Task: estimate the GGA-PBEsol result for a single F adatom on Hf(0001).
Answer: shortest distance to an Hf atom at the transition state of the lowest-barrier hop 2.15 Å, adatom height at the transition state of the easiest hop, relative to the clean surface's outermost atom 1.45 Å and abs(ms) of the adatom from Hirshfeld partitioning, saddle point of the lowest-barrier hop 0.00 μB